DFT results

Formula  Space group  System  Theory  Remark  Result
AlB2N3  P63mc  In substituting for Al, 12.5% In  HSE  -  calculated widest gap near the Fermi level 4.639 eV; calculated gap between filled and empty levels 4.639 eV
AlB7Sb8  Imm2  -  GGA-PBEsol  doubtful: the gap is so narrow that the bands may be inverted  hole mass (harmonic mean over directions) 0.242 m_e